Computed values

CsTaO3 in R-3; HSE06; formation enthalpy: -2.66 eV atom⁻¹
Cu1 Mg1 Rb1 Se2 in P2/c, lattice fixed to that of KMgCuSe$_2$; DD-r2SCANH; calculated band gap: 4.10 eV
MgScGe2 in P4/mmm; PBEsol; lowest zone-center optical phonon frequency (negative if imaginary): 117.2 cm^-1
Cr1 Hf2 N1 in Immm; HSE06 (remark: doubtful: it relaxed to a cell whose proportions differ from the given one's by over 8%); formation enthalpy: -0.66 eV atom⁻¹
Na2 Pb2 S3 in C2/m, uniaxially strained by +0.75% along [001]; r2SCAN; mean atomic volume: 28.8 Å³/atom
Pt1 Rh2 Ru3 in P3m1; LDA; formation enthalpy: 0.04 eV atom⁻¹
sodium lutetium sulfide in R$\bar{3}$m, under biaxial strain of +3% in the (0001) plane, other dimensions fixed; PBEsol (remark: without LO-TO splitting); highest phonon wavenumber at q = 0 (without LO–TO splitting): 265 cm^-1
Zr2Nb2SnGe in Cmcm; r2SCAN; mean nearest-neighbour (NN) distance of germanium for a coordination number of 9: 2.859 Å
Ca2SeTe in P-6m2; PBE0+SOC; calculated band gap: 3.75 eV
Cd2ZnS3 in P63mc; PET-MAD-S 1.6 (machine-learned potential); formation enthalpy: -0.87 eV atom⁻¹
Na2AcBiSe4 in P2/m; PBEsol (remark: doubtful); electron effective mass m*: 0.25 m_e
Al2 Cu1 Ir1 in Cmme; r2SCAN; mean atomic volume: 13.3 Å³/atom
Ca2AuAg in P4/mmm; HSE06; compression modulus: 41 GPa
Ca2 Cd1 Se4 Te2 Zn3 in P1; MACE-MPA-0+D3(BJ) (machine-learned potential) (remark: without LO-TO splitting); highest phonon wavenumber at q = 0 (without LO–TO splitting): 238 cm^-1
As2 In5 P1 Sb2 in C2/m, shear strain of +4.5% between the [001] and [010] directions; r2SCAN; lowest zone-center optical phonon frequency (negative if imaginary): 29.49 cm^-1
γ-GaSe in R3m; rVV10; lowest zone-center optical phonon frequency (negative if imaginary): 54.78 cm^-1
Al2 In2 P1 Sb3 in P3m1, lattice fixed to that of In$_2$Al$_2$PAs$_3$; LDA; density of states within about 0.2 eV of the Fermi energy: 0.126 states/eV per atom
Al1 Cu1 Ga1 Zr1 in Pmmm; PET-OMAD-S (machine-learned potential); compression modulus: 108 GPa
C2 N1 Nb1 W2 in Amm2; r2SCAN; lowest zone-center optical phonon frequency (negative if imaginary): 193.2 cm^-1
Cl6 In2 Na1 Y1 in R3; optB88-vdW; formation enthalpy: -2.10 eV atom⁻¹
chalcopyrite silver indium sulfide in I$\bar{4}$2d, -3% (001) biaxial strain; r2SCAN; energy relative to the unstrained structure: 6.379 meV per atom; average in-plane stress (tensile positive): -1.388 GPa
RbK2NaBr4 in P2/m; PBEsol; calculated band gap: 4.08 eV
Ge1 Li2 S4 Sn1 in Cm; HSE06; unit cell dimension a: 8.317 Å; b lattice parameter: 9.172 Å; cell length c: 5.951 Å; density: 3.202 g/cm³; average nearest-neighbour interatomic distance: 2.336 Å; cell angle beta (conventional cell): 130.4 °
silicon carbide in Imm2, at 15 GPa; r2SCAN; calculated minimum direct energy gap: 1.944 eV [experiment: SiC (cubic, F-43m) at ambient pressure: smallest direct gap 6.0 eV (300 K)]
A15 V$_3$Co; PET-MAD-S 1.6 (machine-learned potential); mean atomic volume: 12.2 Å³/atom
Al2S2Te in I41md; TASK; reciprocal of the direction-averaged inverse hole effective mass: 2.070 m_e
Al1 B2 Ba1 Ga1 O7 in R3, uniaxially strained by +2.4% along [11$\bar{2}$0]; r2SCAN+D4; ε(0): 6.3
K2HgTe2 in I4/mmm; LDA; median optical transition energy: 4.119 eV; reciprocal of the direction-averaged inverse hole effective mass: 0.627 m_e
Fe1 Mn2 Ti3 in P4/mmm, +1.5% (001) biaxial strain; PET-OMat-S (machine-learned potential) (remark: without LO-TO splitting); highest phonon wavenumber at q = 0 (without LO–TO splitting): 312 cm^-1
Ga4 N1 P2 Sb1 in P3m1; vdW-DF2; density of states within about 0.2 eV of the Fermi energy: 0.116 states/eV per atom
Nb1 O12 Ta5 Zr2 in P1; r2SCAN; ε(0): 13.5
BaAl2SiSe6 in P1, +1.2% biaxial strain in the (010) plane; MACE-MPA-0 (machine-learned potential); energy relative to the unstrained structure: 1.252 meV per atom; average in-plane stress (tensile positive): 0.595 GPa